compound  space group  method  result
tetragonal CsPb2Br5  #140  r²SCAN+rVV10  first-neighbor distance r(Pb–Br) 2.93 Å; first-neighbor distance r(Cs–Br) 3.67 Å
Ba-Zn compound Ba5Zn2  #15  r2SCAN  first-neighbor distance r(Ba–Zn) 3.42 Å
NaCu2O2  Pnma  r²SCAN+U  first-neighbor distance r(Cu–O) 1.85 Å; first-neighbor distance r(Na–O) 2.29 Å
RbBa2V2F11 (rubidium barium vanadium fluoride)  #139  r²SCAN+U  first-neighbor distance r(V–F) 1.92 Å; first-neighbor distance r(Ba–F) 2.79 Å; first-neighbor distance r(Rb–F) 3.05 Å
RhPdZnGa  P4mm  r2SCAN  first-neighbor distance r(Rh–Ga) 2.56 Å; first-neighbor distance r(Rh–Zn) 2.62 Å; first-neighbor distance r(Pd–Ga) 2.64 Å
Y2MnO2Se2  #12  r2SCAN  first-neighbor distance r(Mn–O) 2.02 Å; first-neighbor distance r(Y–O) 2.21 Å; first-neighbor distance r(Mn–Se) 2.77 Å
Ba-Pd-Ga compound BaPdGa3  #63  r2SCAN  first-neighbor distance r(Pd–Ga) 2.61 Å; first-neighbor distance r(Ba–Ga) 3.31 Å
PbMgBr4  P2/m  r²SCAN+rVV10  first-neighbor distance r(Mg–Br) 2.70 Å; first-neighbor distance r(Pb–Br) 3.01 Å
K3Ag2CeBr9 (potassium silver cerium bromide)  #164  r²SCAN+rVV10  first-neighbor distance r(Ag–Br) 2.72 Å; first-neighbor distance r(Ce–Br) 2.78 Å; first-neighbor distance r(K–Br) 3.33 Å
Sc8PtAg2  C2/m  r2SCAN  first-neighbor distance r(Sc–Ag) 2.70 Å; first-neighbor distance r(Sc–Pt) 2.72 Å
Rh-Zn compound Rh5Zn  #12  r2SCAN  shortest Rh–Rh bond length 2.66 Å; first-neighbor distance r(Rh–Zn) 2.67 Å
CuNi2Mn3(PO4)6  P1  r²SCAN+U  first-neighbor distance r(P–O) 1.48 Å; first-neighbor distance r(Mn–O) 1.81 Å; first-neighbor distance r(Cu–O) 1.90 Å; first-neighbor distance r(Ni–O) 2.04 Å
Cs2TbDyS4 (cesium terbium dysprosium sulfide)  #164  r²SCAN+rVV10  first-neighbor distance r(Dy–S) 2.76 Å; first-neighbor distance r(Tb–S) 2.77 Å; first-neighbor distance r(Cs–S) 3.45 Å
CsNi2S3 (cesium nickel sulfide)  #164  r2SCAN  first-neighbor distance r(Ni–S) 2.20 Å; first-neighbor distance r(Cs–Ni) 3.50 Å
NaLa(SeO4)2  #2  r2SCAN  first-neighbor distance r(Se–O) 1.64 Å; first-neighbor distance r(La–O) 2.41 Å; first-neighbor distance r(Na–O) 2.42 Å
Sr2NAt  #166  r²SCAN+rVV10  first-neighbor distance r(Sr–N) 2.67 Å; first-neighbor distance r(Sr–At) 3.51 Å